DFT results

r²SCAN+rVV10 predicts that the etch step (*Si)3SiBr + Br2(g) → (*Si)2SiBr2 + *SiBr (Br2 breaking the Si-Si back bond) on Si(111):H (1 H per top Si) (1.15 nm² slab model) (remark: not checked against measurements) has an adsorption energy before reaction (negative if bound) of -0.29 eV. HSE06-D3(BJ)//r²SCAN+rVV10 with a ωB97M-V cluster correction gives the etch step (*O)Si(CH3)3 + H2O(g) → *OH + Si(CH3)3(OH)(g) (H2O breaking the last Si-O back bond) on (101) surface of α-cristobalite SiO2 with a single-silanol density of 4.9 nm⁻² (1.63 nm² slab model) (remark: not checked against measurements) an adsorption energy before reaction (negative if bound) of -0.62 eV, a reaction energy (from the separated reactants to the separated products) of 0.52 eV, a reaction energy (from the separated reactants to the adsorbed products, before desorption) of -0.42 eV and a desorption energy of the gaseous product of 0.93 eV.